Computed values

| compound | space group | theory | computed band gap [eV] |
|---|---|---|---|
| Ga2 Mg1 S4 | #82 | an optimally tuned hybrid with spin-orbit coupling | 4.67 |
| Cs1 F1 O3 S1 | #9 | hybrid DFT (HSE06) | 7.16 |
| Cu1 I1 O2 Ra1 | #63 | hybrid DFT (HSE06) | 1.60 |
| Cs2ZnMnF6 | Fm-3m | DFT (r2SCAN) | 3.47 |